Calculated properties

Q: What does r2SCAN+rVV10 give for Al₄As₄MgTe [Cmc2₁]?
A: The formation enthalpy is -0.66 eV/atom.